Task: estimate the MACE-MPA-0 (machine-learned potential) result for Ta2MoCo6Al3 (space group P4/mmm).
Answer: volume per atom 12.8 Å^3/atom

Task: estimate the vdW-DF2 result for BaGa2PbO6 (space group R-3).
Answer: volume per atom 17.3 Å^3/atom

Q: What does MACE-MPA-0 (machine-learned potential) give for Ru4Rh3Co (space group Pm) (+1.6% biaxial strain in the (001) plane)?
A: The volume per atom is 13.9 Å^3/atom.

Task: estimate the rVV10 result for Sn2Te3 (space group #166).
Answer: volume per atom 33.7 Å^3/atom